Simulation summary

Task: estimate the r²SCAN+rVV10 result for B1-phase ZnO with Al occupying 12.5% of the cation sites and 6.25% of the cation sites vacant for charge compensation (fully relaxed, single Zn39Al6O48 SQS).
Answer: volume/cation 18.74 Å^3

Q: What does B3LYP-D4/C-PCM give for the first transition state in the aqueous cleavage of the Si-O bond of SiF3-OZr(OH)3 (a cluster model of a silicate of Zr) by HF2⁻ (3 further explicit waters, etchant at 1 mol/L, associative path; at this point: Si-F forms)?
A: The Si–O distance to the leaving group is 1.574 Å, the imag. freq. (abs. value) is 76 cm-1, the length of the forming Si–F bond is 2.470 Å and the angle of the bond being formed to the leaving-group bond is 82 degrees.

Task: estimate the RPBE//rev-vdW-DF2 result for the reaction TiO(CH3CH(CH3)O)3* → Ti(CH3CH(CH3)O)3* + O* on N/Ti-terminated TiN(100).
Answer: intrinsic activation energy of the surface step, from the adsorbed reactant 2.06 eV

Task: estimate the DD-RSH-CAM result for Pd on Al's site in rhombohedral LaAlO3 [R-3c].
Answer: closest palladium–oxygen distance, charge state -3 2.06 Å and displacement of Pd from the lattice site in charge state -3 0.99 Å

Task: estimate the RPBE on r²SCAN geometries result for vacancy-mediated migration of Hf in trinickel silicide [Pm-3m, #221] (Hf_Ni + V_Ni start, lowest-energy pair with Hf on the Si site, rich limits from the elemental phases or spontaneous vacancy formation, competing phases ignored) (remark: the same calculation in r2SCAN missed its lab check; an upper bound; diffusion in real samples may be far faster).
Answer: activation energy for diffusion including vacancy formation in the nickel-rich limit 1.97 eV and activation energy for diffusion including vacancy formation in the silicon-rich limit 1.40 eV

Q: What does PBEsol give for the band of the bend of OH bonded to Si (mixed with the Si-O stretch of OH bonded to Si; motion of the slab's own bonds; one mode per cell) at the reacting site before the step O-SiMe3* + SiH(NMe2)3 → O-SiH(NMe2)2* + SiMe3(NMe2) (earlier: SiMe3(NMe2) binds at O-H and loses NMe2 as HNMe2) on α-cristobalite SiO2(101) surface with 4.9 single silanol groups per nm² (A_cell = 1.6 nm²) (remark: not checked against measurements)?
A: The infrared band strength per cell for out-of-plane polarisation is 5.2 km/mol.

Q: What does r2SCAN give for Ir at the C position in silicon carbodiimide nitride [Aea2, #41] (remark: the spin is unsure)?
A: The unpaired electron number in the q = +2 state is 1, the unpaired electron number in the q = +1 state is 0.0, the unpaired electron number in the q = 0 state is 1, the unpaired electron number in the q = -1 state is 0.0, the unpaired electron number in the q = -2 state is 1 and the unpaired electron number in the q = -4 state is 1.

Q: What does r²SCAN + one-dimensional multiphonon theory with HSE06 coupling give for P on N's site next to interstitial F in wurtzite GaN [P63mc] (net spin 0 μB at charge +3 and 1 μB at charge +2, in a metastable form at charge +2) (remark: it has rearranged away from the named sites; one charge is never the lowest (negative U); the repulsion is overstated; such values missed their lab check badly, and real capture can be far faster)?
A: The direct multiphonon hole capture cross-section at 300 K, charge state +2 is 4e-22 cm².

Task: estimate the HSE06 result for Mg at the Al position complexed with Si at the Al position in theta-aluminium oxide (charge +1, spin 1/2, on the Al site with 4 O at a mean 1.77 Å and the Al site with 6 O at a mean 1.93 Å, about C1 symmetry, nucleus: Al with 6 O at 1.87 to 1.96 Å, 1.96 Å from the atom with the most spin) (remark: HSE06, which gave the structure, may spread the hole too far; the isotropic part lacks core polarization).
Answer: smallest-magnitude principal value of the ²⁷Al hyperfine tensor -13.5 MHz, principal ²⁷Al hyperfine coupling of second-largest magnitude -16.6 MHz and ²⁷Al principal hyperfine constant Aii (largest in magnitude) -16.7 MHz

Task: estimate the r2SCAN result for an O atom (bonded to 1 In, 2 Ga and 1 Zn; 3.25 Å from the defect) at interstitial H (charge -1; as H on metal; nearest metals In at 1.8 Å, In at 2.2 Å, Zn at 2.4 Å, Ga at 3.1 Å and Ga at 3.3 Å) in non-crystalline InGaZnO4 (remark: not checked against measurements; a learned potential made the glass; usually not the lowest form at this charge; includes a lasting rearrangement of the glass; without the cell's charged background, about 0.2 eV higher per unit of positive charge; with the core hole its sign may differ).
Answer: initial-state O 1s core-level binding energy shift relative to the O average in the defect-free film 0.13 eV and O 1s binding energy shift in the initial-state approximation, relative to the same atom without the defect 0.18 eV

Q: What does optB88-vdW//rev-vdW-DF2 give for SiHCl3* → SiHCl2* + Cl* on Si-terminated tetragonal WSi2(112) with 14.5 preadsorbed Si atoms/nm² (lateral cell area: 1.24 nm²) (remark: the same calculation in rev-vdW-DF2 missed its lab check on clean surfaces' barriers; the search may have missed a lower arrangement of the layer; the saddle is mainly another motion than the bond's breaking)?
A: The apparent activation energy relative to the gas-phase reactant is -0.15 eV.

Q: What does HSE06 give for Hf at the Al position complexed with a N vacancy in aluminum nitride (ground-state configuration in each charge state) (remark: not checked against measurements)?
A: The defect level E(0/-1) − Ev, hydrostatic strain with ΔV/V₀ = -1.5% is 4.300 eV, the defect level E(0/-1) − Ev, hydrostatic strain with ΔV/V₀ = +1.5% is 4.251 eV, the ε(0/-1) − E_VBM at -2% biaxial (001) strain is 4.407 eV, the ε(0/-1) − E_VBM at +2% biaxial (001) strain is 4.056 eV, the ε(0/-1) − E_VBM for the lowest-energy orientation under [100] uniaxial stress at -1% strain is 4.308 eV and the ε(0/-1) − E_VBM for the lowest-energy orientation under [100] uniaxial stress at +1% strain is 4.240 eV.

Task: estimate the r2SCAN result for brittle cleavage parallel to the (100) crystallographic plane of disilicon dinitride oxide [Cmc21, #36] (sinoite-type lattice with c < b < a, O termination on both faces, cleaved within an atomic plane, sharing its atoms between the two sides) (remark: this cut was chosen for its relaxed work, and a flat one may break fewer bonds; on a k-mesh that may miss the band edges).
Answer: calculated bandgap at a rigid opening displacement of 1.4 Å 1.25 eV, calculated bandgap at a rigid opening displacement of 1.9 Å 0.54 eV, calculated bandgap at a rigid opening displacement of 2.6 Å 0.08 eV and calculated bandgap at a rigid opening displacement of 3.6 Å 0.00 eV

Q: What does binary-encounter-Bethe (BEB) theory on G0W0 levels//ωB97X-D3(BJ) give for gaseous Ga(NMe2)3 (name: tris(dimethylamido)gallium) (remark: not checked against measurements)?
A: The position of the maximum in the electron ionisation cross-section is 74 eV.

Q: What does PBEsol ΔSCF on r²SCAN+rVV10 geometries give for a C atom (bonded to 2 H, C and Al, and to Hf of the surface) of intact adsorbed AlEt3 on clean m-HfO2(001) (coverage = 0.95/nm2) (remark: not checked against measurements; the surface is metastable, as it has a lower form; at best metastable, as a reacted form is lower)?
A: The carbon 1s core-electron binding energy shift (ΔCEBE) from C bonded to 2 H, C and Al in an isolated Al(C₂H₅)₃ molecule is -0.05 eV.

Task: estimate the HSE06 ΔSCF on r²SCAN+rVV10 geometries result for an F atom (in F5W; bonded to W; F-W 1.90 Å; one of 4 alike) of the adsorbed product of the step WF6 → WF5* + F* on clean InAs(110) (coverage = 0.64/nm2) (remark: not checked against measurements; the product may have lower forms; less sure, as electrons probably drifted into a level that the hole pulls down).
Answer: chemical shift ΔEb of the fluorine 1s binding energy relative to fluorine bonded to tungsten in WF6 vapour -3.49 eV

Q: What does rev-vdW-DF2 give for the band of the rock of CH3 bonded to Si (the highest in wavenumber of 3 such; 3 modes per cell) at the reacting site after the step S-H* + SiMe3(NMe2) → S-SiMe3* + HNMe2 on mixed adlayer of H2S, SH and H on sphalerite-structure ZnS(110), formed by adsorbing one molecule per top-layer Zn and dissociating a third of the molecules (A_cell = 1.2 nm²) (remark: the product may have lower forms)?
A: The intensity-weighted band centre (harmonic) is 842 cm-1.

Task: estimate the HSE06 ΔSCF on r²SCAN geometries result for a Zn atom (with a share of the trapped electrons; neighbours O at 1.98, 2.02 and 2.09 Å; nearest metal Ga at 2.37 Å; 3.27 Å from the defect) at interstitial H (charge -1; as a hydroxyl; nearest metals Ga at 2.4 Å, Ga at 2.4 Å, Ga at 2.6 Å, Ga at 2.9 Å and Ga at 3.0 Å) in amorphous ternary oxide containing gallium and zinc in a mole ratio of 2 to 1 (remark: not checked against measurements; a learned potential made the glass; metals trap two of the electrons; includes a lasting rearrangement of the glass; without the cell's charged background, about 0.2 eV higher per unit of positive charge).
Answer: Zn 2p core-level shift (CLS) from the mean Zn binding energy in the pristine film -0.26 eV

Task: estimate the HSE06 result for Au at the Pb position in rocksalt lead sulphide (atoms exchanged with reservoirs of the pure elements) (remark: not checked against measurements).
Answer: formation energy ΔEf with the Fermi level at the center of the bandgap 1.38 eV, thermodynamically stable charge state at EF = E_VBM + Eg/2 -1 e and energy of formation for net charge -1 with the electron chemical potential at the VBM 1.78 eV

Task: estimate the DD-RSH-CAM result for a Cu interstitial in ordered AlSb0.75As0.25 [P-43m, #215] (alloy with an ordered atomic arrangement) (remark: this charge state isn't settled).
Answer: closest copper–aluminum distance, charge state +1 2.62 Å and closest copper–aluminum distance, charge state 0 2.74 Å

Task: estimate the PBE0-D3(BJ)//ωB97X-D3(BJ) result for the gas-phase dissociation Mo(CO)5(NMe3) → Mo(CO)5 + NMe3 (remark: not checked against measurements).
Answer: 0 K bond dissociation energy 1.30 eV

Task: estimate the HSE06 on r²SCAN geometries result for an O atom (bonded to 3 Ga; 2.55 Å from the defect) at interstitial H (charge -1; as H on metal; nearest metals Zn at 1.6 Å, Ga at 1.8 Å, Ga at 2.4 Å, Ga at 2.8 Å and Ga at 2.9 Å) in amorphous InGaZnO_x (In/Ga/Zn molar ratio 1/4/1) (remark: such values missed their lab check; a learned potential made the glass; usually not the lowest form at this charge; includes a lasting rearrangement of the glass).
Answer: ¹⁷O QCC (C_Q) 6.59 MHz

Task: estimate the LC-ωPBE-D3(BJ)/SMD//B3LYP-D4 result for neutral Ge–Si bond hydrolysis in Ge(SiH3)(OH)2–SiH3 (SiGe cluster model) in water (2 further explicit waters, in pure water, a second alternative to the lowest path found, direct path with no adduct) (remark: this method missed its lab check; ωB97M-V's barriers for Ge and SiGe are far above those from measured etch rates).
Answer: overall free-energy barrier ΔG‡ (25 °C, largest climb from the reactants or any earlier minimum) 177.3 kJ mol⁻¹

Q: What does RPBE ΔSCF on r²SCAN+rVV10 geometries give for a C atom (in CH3; bonded to 3 H, and to 3 Mo of the surface) of the adsorbed product of the step InMe3 → InMe2* + Me* on p(2×1)-O/Mo(110) (0.5 ML, threefold hollow) (coverage = 0.89/nm2) (remark: its lab check passed, but had no case like this; the product may have lower forms)?
A: The binding energy of the C 1s photoemission line (zero at the Fermi level, calibrated using one measured line) is 283.89 eV.

Q: What does HSE06 ΔSCF on r²SCAN geometries give for an O atom (neighbours Zn at 1.89 Å (which has 4 O), Zn at 1.95 Å (4 O), Zn at 1.98 Å (4 O), Zn at 2.05 Å (4 O); 3.9 Å from the defect) at an O vacancy (charge +2; the missing O was bonded to 2 In and 2 Zn; nearest metals In at 2.2 Å, Zn at 2.2 Å, In at 2.4 Å, Zn at 2.5 Å and Zn at 3.2 Å) in amorphous ternary oxide containing indium and zinc in a mole ratio of 1 to 5 (remark: not checked against measurements; a learned potential made the glass; the structure isn't a minimum in HSE06; without the cell's charged background, about 0.2 eV higher per unit of positive charge)?
A: The O 1s core-level shift (CLS) from the mean O binding energy in the pristine film is 0.06 eV.

Task: estimate the rev-vdW-DF2 result for NiN* on Al-terminated Ni2Al3(10-11).
Answer: nearest-neighbour Ni_ads–Al_surf distance 2.30 Å, nearest-neighbour N_ads–Al_surf distance 1.88 Å and Ni–N bond distance in the adsorbate 1.81 Å

Q: What does DD-RSH-CAM give for a Zn interstitial in ordered GeSe0.75S0.25 [P-1, #2] (alloy with an ordered atomic arrangement) (remark: a lower state may be missing; this method missed its lab check)?
A: The (2+/0) level relative to the valence band maximum is 0.78 eV and the (2+/0) level's depth below the conduction band minimum is 0.64 eV.

Q: What does r²SCAN-D4//ωB97X-D3(BJ) give for the gas-phase protolysis Ru(Me-amd)2(CO)2 + HI → Ru(Me-amd)I(CO)2 + HMe-amd (HMe-amd: N,N'-dimethylacetamidine, Me-amd: N,N'-dimethylacetamidinate) (remark: the same calculation in ωB97M-V missed its lab check on activation energies)?
A: The ΔHTS (298 K, singlet, step 2 of 2, vs. separated reactants) is -47.0 kJ mol⁻¹.

Q: What does rev-vdW-DF2 give for the surface reaction HCOOH_ads → HCOO_ads + H_ads on Ir(111) with 2.9 × 10¹⁴ cm⁻² of preadsorbed CH2CHCH2 (lateral cell area: 1.03 nm²) (remark: this method missed its lab check on clean surfaces' barriers; any barrier to entering the layer is left out)?
A: The apparent activation energy relative to the gas-phase reactant is -0.51 eV.

Q: What does r2SCAN give for an O atom (bonded to 3 Ga; 2.26 Å from the defect) at an O vacancy with one H 4.1 Å away (charge +1; as H on metal; the missing O was bonded to 3 Ga; the metals nearest to the vacant site are Ga at 2.2 Å, Ga at 2.6 Å, Ga at 2.9 Å, Ga at 3.1 Å and Ga at 3.1 Å) in amorphous ternary oxide containing indium and gallium in a mole ratio of 1 to 5 (remark: not checked against measurements; a learned potential made the glass; without the cell's charged background, about 0.2 eV higher per unit of positive charge; with the core hole its sign may differ)?
A: The initial-state O 1s core-level binding energy shift relative to the O average in the defect-free film is 0.11 eV and the O 1s binding energy shift in the initial-state approximation, relative to the same atom without the defect is -0.60 eV.

Q: What does r²SCAN-D4/SMD//B3LYP-D4 give for wet-etch cleavage of the Si-C bond of Si(OH)3-C6H5 by F⁻ in water (cluster stand-in for an as-deposited or plasma-exposed low-k film) (3 added explicit waters, c(etchant) = 1 mol/L, along the associative path) (remark: this method missed its lab check)?
A: The relative Gibbs energy of the pre-reactive complex (25 °C, separated reactants as zero) is 8.6 kJ mol⁻¹, the activation free energy from the separated reactants to the first transition state (Si–F bond formation) at 25 °C is 47.1 kJ mol⁻¹, the G_rel of the intermediate (adduct, 25 °C, separated reactants as reference) is 31.5 kJ mol⁻¹, the relative Gibbs energy of TS2 at 25 °C (Si-C cleavage and 2 H transfers, separated reactants = 0) is 119.9 kJ mol⁻¹ and the ΔGPC relative to isolated reactants (T = 25 °C) is -78.9 kJ mol⁻¹.

Q: What does r2SCAN give for an In atom (bonded to 6 O at 2.11 to 2.52 Å) in amorphous InGaZnO_x (In/Ga/Zn molar ratio 10/1/1) (defect-free quenched configuration #5) (remark: such values missed their lab check, which had only other elements; a learned potential made the glass)?
A: The indium-115 quadrupolar coupling C_Q is 195 MHz and the quadrupole asymmetry parameter η is 0.81.